Simulation summary

CaPt4Si2 (P42/mnm) by r2SCAN => G-modulus 56.6 GPa, Young's modulus 154 GPa, Poisson ratio 0.36, theoretical density 12.7 g/cm3, bulk modulus 183 GPa, universal anisotropy 0.25
Sc₂Sr₂Si₂O (I4/mmm) by r2SCAN => G-modulus 48.8 GPa, Young's modulus 116 GPa, Poisson ratio 0.19, theoretical density 3.57 g/cm3, bulk modulus 59.7 GPa, universal anisotropy 0.57
Ir₅Mo (Cmmm) by r2SCAN => G-modulus 222 GPa, Young's modulus 552 GPa, Poisson ratio 0.24, theoretical density 20.4 g/cm3, bulk modulus 361 GPa, universal anisotropy 0.24
C₁₁H₁₂N₄ (P1̄) by r2SCAN+rVV10 => G-modulus 5.7 GPa, Young's modulus 14.8 GPa, Poisson ratio 0.29, theoretical density 1.35 g/cm3, bulk modulus 11.2 GPa, universal anisotropy 6.0
BaLa2In2Se7 (Pbam) by r2SCAN+rVV10 => G-modulus 28.0 GPa, Young's modulus 71.4 GPa, Poisson ratio 0.27, theoretical density 6.01 g/cm3, bulk modulus 52.1 GPa, universal anisotropy 0.12
AlNb₄C₂As (P6̄m2) by r2SCAN => G-modulus 120 GPa, Young's modulus 298 GPa, Poisson ratio 0.24, theoretical density 7.11 g/cm3, bulk modulus 191 GPa, universal anisotropy 0.46
Fe8Co2Ge (C2/m) by r2SCAN => G-modulus 75.8 GPa, Young's modulus 198 GPa, Poisson ratio 0.31, theoretical density 8.17 g/cm3, bulk modulus 169 GPa, universal anisotropy 2.4
Sc3MgGa (Cmcm) by r2SCAN => G-modulus 37.9 GPa, Young's modulus 95.0 GPa, Poisson ratio 0.25, theoretical density 3.56 g/cm3, bulk modulus 64.5 GPa, universal anisotropy 3.4
Rh₂NbTi₅ (I4/mmm) by r2SCAN => G-modulus 61.5 GPa, Young's modulus 164 GPa, Poisson ratio 0.33, theoretical density 7.10 g/cm3, bulk modulus 161 GPa, universal anisotropy 0.15
AlY₈ (I4/mmm) by r2SCAN => G-modulus 22.2 GPa, Young's modulus 56.3 GPa, Poisson ratio 0.27, theoretical density 4.38 g/cm3, bulk modulus 40.3 GPa, universal anisotropy 1.1
MgCaGe (Pnma) by r2SCAN => G-modulus 43.0 GPa, Young's modulus 101 GPa, Poisson ratio 0.17, theoretical density 3.28 g/cm3, bulk modulus 51.0 GPa, universal anisotropy 0.13
PbBa₂F₈ (Cm) by r2SCAN => G-modulus 23.0 GPa, Young's modulus 59.5 GPa, Poisson ratio 0.29, theoretical density 6.13 g/cm3, bulk modulus 36.3 GPa, universal anisotropy 5.1